{"compound": "Mg₆S₄SeTe", "space_group": "P3m1", "method": "PET-OMat-S (machine-learned potential)", "remark": "without LO-TO splitting", "highest optical phonon frequency at Γ [cm-1]": 383}